DFT results

crystal; case; method; remark; orders of magnitude by which uptake on Cu(111) is faster than on SiO2 at 250 °C; orders of magnitude by which uptake on Cu(111) is faster than on SiO2 at 400 °C; orders of magnitude by which uptake on Cu(111) is faster than on SiO2 at 550 °C
bare Cu(111) vs. a-SiO2 (4.1 OH/nm²); "initial uptake of MoCl5 after the inhibitor pyridine (100 Pa; a full layer wherever it stays), at 10 Pa precursor"; transition-state theory on optB88-vdW//r²SCAN+rVV10 (no better than guessing on published processes); "r2SCAN+rVV10 missed its lab check on sticking probabilities; first steps on ideal surfaces, not a film's selectivity; one patch of a glass that a learned potential made; the slab has a lower form; this approach missed its lab check on selectivity"; 0.0; 0.4; 0.3